Computed values

clean (11̄02)-oriented α-Al₂O₃ surface, surface Al atom (bonded to 5 O, and to N of the adsorbate; 0.2 Å below the adsorbate-free surface's top heavy atom) beside intact adsorbed aniline, 0.82 nm⁻² coverage / HSE06 ΔSCF on r2SCAN+rVV10 geometries / XPS chemical shift of Al 2p3/2 from the substrate component: 0.01 eV